a mean-field microkinetic model on rev-vdW-DF2 (worse than guessing on published processes) predicts that thermal ALD of rhodium films on Rh(211) from the β-diketonate precursor Rh(acac)(CO)2 with Si2H6 as the second reactant (doses: 10 Pa for 2 s then 100 Pa for 10 s, with 5 s purges, acac: acetylacetonate) (remark: this model missed its lab check; every site acts as a step edge in the model; the precursor already loosens a ligand as it lands; the model has no sink for the precursor's carbon, so any that stays limits growth; saturation is unsure, as dense layers rebuild the surface; no growth of Rh, with solid RhSi favoured; that may be false, as this functional puts deposition too far uphill) has a net Rh growth per cycle (300 °C) of 0.00 atoms/nm².